Relaxed structures from a DFT study of BMe3 adsorbed on Si(111), with one H on each top Si atom

They can include metastable forms and reference structures, such as a clean host or a free molecule. Learned potentials proposed many of the starting structures, and made any amorphous part.

A slab (BC3H27Si54), relaxed in r2SCAN+rVV10 with the first 27 atoms held:
85
Lattice="11.531 0 0 -5.7655 9.9862 0 0 0 31" pbc="T T F"
H 1.922 1.11 5
H 5.766 1.11 5
H 9.609 1.11 5
H 0 4.438 5
H 3.844 4.438 5
H 7.687 4.438 5
H -1.922 7.767 5
H 1.922 7.767 5
H 5.766 7.767 5
Si 1.922 1.11 6.496
Si 5.766 1.11 6.496
Si 9.609 1.11 6.496
Si 0 4.438 6.496
Si 3.844 4.438 6.496
Si 7.687 4.438 6.496
Si -1.922 7.767 6.496
Si 1.922 7.767 6.496
Si 5.766 7.767 6.496
Si 0 0 7.28
Si 3.844 0 7.28
Si 7.687 0 7.28
Si -1.922 3.329 7.28
Si 1.922 3.329 7.28
Si 5.766 3.329 7.28
Si -3.844 6.657 7.28
Si 0 6.657 7.28
Si 3.844 6.657 7.28
Si -0.001 0 9.629
Si 7.686 -0.001 9.629
Si -1.923 3.329 9.628
Si 1.922 3.328 9.63
Si 5.766 3.327 9.628
Si -0.001 6.657 9.629
Si 3.843 6.657 9.629
Si 7.686 6.656 9.628
Si -1.923 9.985 9.63
Si -0.002 2.219 10.415
Si 3.845 2.218 10.415
Si 7.688 2.218 10.415
Si -1.923 5.548 10.415
Si 1.922 5.547 10.416
Si 5.764 5.545 10.415
Si -3.845 8.873 10.415
Si 0 8.875 10.417
Si 3.843 8.876 10.416
Si -0.005 2.222 12.766
Si 3.848 2.218 12.767
Si 7.688 2.218 12.766
Si -1.924 5.548 12.766
Si 1.921 5.547 12.768
Si 5.763 5.543 12.765
Si -3.847 8.869 12.767
Si -0.001 8.875 12.769
Si 3.842 8.875 12.767
Si 1.92 1.107 13.503
Si 5.769 1.107 13.532
Si 9.609 1.107 13.531
Si -0.002 4.441 13.53
Si 3.842 4.435 13.532
Si 7.687 4.436 13.53
Si -1.922 7.766 13.532
Si 1.921 7.765 13.531
Si 5.761 7.76 13.529
H 1.917 1.108 14.995
H 5.776 1.109 15.027
H 9.606 1.106 15.027
H -0.005 4.449 15.025
H 3.842 4.435 15.028
H 7.687 4.437 15.025
H 5.754 7.747 15.023
H -1.921 7.765 15.028
H 1.922 7.765 15.027
H 3.829 2.083 16.713
H 0.09 2.288 16.726
H -3.977 8.933 16.712
H 4.031 0.359 17.105
H 1.486 3.321 17.119
H 5.958 9.621 17.098
B 1.902 1.104 17.279
C 3.464 1.263 17.339
C 0.986 2.378 17.348
C -4.508 9.659 17.334
H 3.726 1.551 18.368
H 0.61 2.455 18.378
H -4.395 9.289 18.364

A slab (BC3H27Si54), relaxed in r2SCAN+rVV10 with the first 27 atoms held:
85
Lattice="11.531 0 0 -5.7655 9.9862 0 0 0 31" pbc="T T F"
H 1.922 1.11 5
H 5.766 1.11 5
H 9.609 1.11 5
H 0 4.438 5
H 3.844 4.438 5
H 7.687 4.438 5
H -1.922 7.767 5
H 1.922 7.767 5
H 5.766 7.767 5
Si 1.922 1.11 6.496
Si 5.766 1.11 6.496
Si 9.609 1.11 6.496
Si 0 4.438 6.496
Si 3.844 4.438 6.496
Si 7.687 4.438 6.496
Si -1.922 7.767 6.496
Si 1.922 7.767 6.496
Si 5.766 7.767 6.496
Si 0 0 7.28
Si 3.844 0 7.28
Si 7.687 0 7.28
Si -1.922 3.329 7.28
Si 1.922 3.329 7.28
Si 5.766 3.329 7.28
Si -3.844 6.657 7.28
Si 0 6.657 7.28
Si 3.844 6.657 7.28
Si 0 -0.001 9.629
Si 7.688 -0.001 9.629
Si -1.922 3.328 9.629
Si 1.923 3.327 9.629
Si 5.766 3.329 9.63
Si -3.843 6.658 9.629
Si -0.001 6.656 9.628
Si 3.844 6.657 9.63
Si -1.92 9.985 9.628
Si 0.001 2.218 10.416
Si 3.846 2.216 10.415
Si 7.688 2.218 10.417
Si -1.922 5.547 10.416
Si 1.921 5.547 10.414
Si 5.768 5.548 10.416
Si -3.842 8.877 10.416
Si 0.002 8.874 10.416
Si 3.844 8.876 10.417
Si 0.001 2.217 12.767
Si 3.847 2.213 12.766
Si 7.688 2.217 12.769
Si -1.924 5.547 12.768
Si 1.919 5.547 12.764
Si 5.769 5.551 12.768
Si -3.841 8.877 12.767
Si 0.002 8.873 12.767
Si 3.845 8.875 12.769
Si 1.924 1.11 13.531
Si 5.769 1.104 13.531
Si 9.61 1.108 13.531
Si -0.002 4.436 13.527
Si 3.845 4.436 13.508
Si 7.688 4.435 13.532
Si -1.92 7.766 13.53
Si 1.925 7.763 13.532
Si 5.769 7.77 13.531
H 1.923 1.112 15.027
H 5.771 1.095 15.025
H 9.611 1.108 15.027
H -0.008 4.435 15.023
H 3.843 4.438 15
H 7.689 4.435 15.028
H -1.92 7.766 15.026
H 1.924 7.759 15.028
H 5.775 7.778 15.025
H 1.889 4.656 16.678
H 5.713 5.614 16.784
H 3.871 2.266 16.938
H 5.501 2.98 16.855
H 4.257 6.623 16.992
C 4.536 3.023 17.363
B 3.893 4.453 17.437
C 4.789 5.738 17.353
C 2.349 4.598 17.675
H 1.885 3.74 18.168
H 2.058 5.517 18.189
H 4.713 2.703 18.401
H 5.09 5.975 18.384

A slab (BC3H27Si54), relaxed in r2SCAN+rVV10 with the first 27 atoms held:
85
Lattice="11.531 0 0 -5.7655 9.9862 0 0 0 31" pbc="T T F"
H 1.922 1.11 5
H 5.766 1.11 5
H 9.609 1.11 5
H 0 4.438 5
H 3.844 4.438 5
H 7.687 4.438 5
H -1.922 7.767 5
H 1.922 7.767 5
H 5.766 7.767 5
Si 1.922 1.11 6.496
Si 5.766 1.11 6.496
Si 9.609 1.11 6.496
Si 0 4.438 6.496
Si 3.844 4.438 6.496
Si 7.687 4.438 6.496
Si -1.922 7.767 6.496
Si 1.922 7.767 6.496
Si 5.766 7.767 6.496
Si 0 0 7.28
Si 3.844 0 7.28
Si 7.687 0 7.28
Si -1.922 3.329 7.28
Si 1.922 3.329 7.28
Si 5.766 3.329 7.28
Si -3.844 6.657 7.28
Si 0 6.657 7.28
Si 3.844 6.657 7.28
Si 0.001 0 9.63
Si 3.844 -0.001 9.629
Si 7.688 -0.001 9.629
Si -1.921 3.329 9.629
Si 1.922 3.329 9.629
Si 5.766 3.328 9.626
Si -3.843 6.657 9.629
Si 0.001 6.657 9.629
Si 3.844 6.657 9.629
Si 0.001 2.219 10.418
Si 3.846 2.219 10.412
Si 7.688 2.219 10.413
Si -1.921 5.547 10.417
Si 1.923 5.547 10.417
Si 5.767 5.546 10.412
Si -3.842 8.876 10.418
Si 0.001 8.876 10.417
Si 3.845 8.876 10.417
Si 0.001 2.219 12.77
Si 3.847 2.219 12.762
Si 7.687 2.219 12.763
Si -1.92 5.547 12.769
Si 1.923 5.547 12.769
Si 5.767 5.544 12.762
Si -3.841 8.875 12.77
Si 0.001 8.876 12.769
Si 3.844 8.875 12.77
Si 1.928 1.111 13.524
Si 5.767 1.109 13.529
Si 9.608 1.11 13.525
Si 0.002 4.438 13.533
Si 3.846 4.437 13.528
Si 7.689 4.437 13.529
Si -1.919 7.765 13.533
Si 1.923 7.766 13.533
Si 5.768 7.761 13.523
H 1.943 1.121 15.017
H 5.767 1.112 15.024
H 9.594 1.117 15.018
H 0.002 4.439 15.029
H 3.849 4.435 15.024
H 7.686 4.436 15.024
H 5.768 7.743 15.017
H -1.917 7.764 15.029
H 1.922 7.765 15.029
H -0.202 1.99 16.601
H 4.157 8.785 16.583
H -3.926 9.143 16.552
C -4.534 8.969 17.448
H 9.294 0.186 17.491
C 0.28 1.528 17.472
H 1.327 1.833 17.484
H 6.737 7.91 17.481
C 4.317 9.418 17.465
B -5.745 9.967 17.46
H -0.225 1.982 18.333
H 4.178 8.739 18.315
H -3.857 9.189 18.282

A slab (BC3H27Si54), relaxed in r2SCAN+rVV10 with the first 27 atoms held:
85
Lattice="11.531 0 0 -5.7655 9.9862 0 0 0 31" pbc="T T F"
H 1.922 1.11 5
H 5.766 1.11 5
H 9.609 1.11 5
H 0 4.438 5
H 3.844 4.438 5
H 7.687 4.438 5
H -1.922 7.767 5
H 1.922 7.767 5
H 5.766 7.767 5
Si 1.922 1.11 6.496
Si 5.766 1.11 6.496
Si 9.609 1.11 6.496
Si 0 4.438 6.496
Si 3.844 4.438 6.496
Si 7.687 4.438 6.496
Si -1.922 7.767 6.496
Si 1.922 7.767 6.496
Si 5.766 7.767 6.496
Si 0 0 7.28
Si 3.844 0 7.28
Si 7.687 0 7.28
Si -1.922 3.329 7.28
Si 1.922 3.329 7.28
Si 5.766 3.329 7.28
Si -3.844 6.657 7.28
Si 0 6.657 7.28
Si 3.844 6.657 7.28
Si 0 -0.001 9.629
Si 3.844 -0.001 9.63
Si -1.92 3.327 9.628
Si 1.921 3.329 9.629
Si 5.766 3.328 9.629
Si -3.844 6.657 9.629
Si -0.001 6.655 9.628
Si 3.844 6.657 9.629
Si 1.921 9.985 9.63
Si 0.002 2.218 10.417
Si 3.843 2.22 10.415
Si 7.69 2.219 10.414
Si -1.922 5.545 10.415
Si 1.922 5.548 10.416
Si 5.766 5.547 10.416
Si -3.843 8.876 10.416
Si 0 8.873 10.415
Si 3.844 8.876 10.417
Si 0.002 2.218 12.769
Si 3.841 2.221 12.766
Si 7.692 2.218 12.765
Si -1.922 5.543 12.766
Si 1.921 5.548 12.768
Si 5.767 5.547 12.767
Si -3.843 8.874 12.768
Si -0.002 8.869 12.766
Si 3.844 8.876 12.769
Si 1.924 1.107 13.532
Si 5.767 1.106 13.506
Si 9.612 1.108 13.532
Si 0.001 4.436 13.531
Si 3.845 4.44 13.53
Si 7.687 4.436 13.53
Si -1.924 7.761 13.53
Si 1.923 7.766 13.532
Si 5.767 7.766 13.531
H 1.926 1.106 15.028
H 5.771 1.105 14.997
H 9.614 1.11 15.027
H 0 4.438 15.027
H 3.845 4.447 15.025
H 7.687 4.436 15.026
H -1.928 7.751 15.024
H 1.923 7.766 15.028
H 5.767 7.765 15.026
H 4.053 2.336 16.56
H -0.124 8.907 16.724
H 7.462 2.218 16.872
H 7.783 0.479 17.084
H -1.763 9.505 17.085
B 5.619 1.064 17.387
C 7.168 1.317 17.418
C -0.707 9.584 17.354
C 4.614 2.265 17.502
H 5.066 3.241 17.688
H 3.849 2.076 18.262
H -0.615 9.186 18.375
H 7.438 1.519 18.465
